Interstitial N next to a vacancy of Ca in Al4Ca (I4/mmm) was studied in RPBE (remark: not checked against measurements; probably only metastable against splitting into two defects), where its relative formation energy of N (most stable site = 0) under extreme Al-rich conditions, at which a native defect forms at no energy cost equals 0.13 eV, its relative formation energy of N (most stable site = 0) under extreme Ca-rich conditions, at which a native defect forms at no energy cost equals 2.79 eV and its ΔEf relative to the most stable N site (midpoint chemical potentials) equals 1.41 eV.
N at a vacancy of Cu near Cu on Al's site in CuAl (C2/m) (replacing one 2d Al atom, cell with β = 125°) was studied in PBEsol (remark: not checked against measurements; a lower pair with a displaced host atom isn't counted; probably only metastable against splitting into two defects), where its relative formation energy of N (most stable site = 0) under extreme Cu-rich conditions, at which a native defect forms at no energy cost equals 0.66 eV, its relative formation energy of N (most stable site = 0) under extreme Al-rich conditions, at which a native defect forms at no energy cost equals 1.59 eV and its ΔEf relative to the most stable N site (midpoint chemical potentials) equals 1.13 eV.
Within r²SCAN, the N–vacancy complex (N_{i}–V_{Al}) in Al5Mo (R-3c) (vacancy on the 12c Al site, in a hole beside the vacant site) (remark: not checked against measurements; probably only metastable against splitting into two defects) is found to have a relative formation energy of N (most stable site = 0) under extreme Al-rich conditions, at which a native defect forms at no energy cost of 1.62 eV, a relative formation energy of N (most stable site = 0) under extreme Mo-rich conditions, at which a native defect forms at no energy cost of 1.08 eV and a ΔEf relative to the most stable N site (midpoint chemical potentials) of 1.35 eV.